Computed values

Task: estimate the r2SCAN result for Al8ScCa3 (space group P-4m2, tetragonal).
Answer: bulk modulus 68 GPa

Task: estimate the r²SCAN+rVV10 result for CdGaAlSe4 (space group I-4).
Answer: formation energy -0.8 eV/atom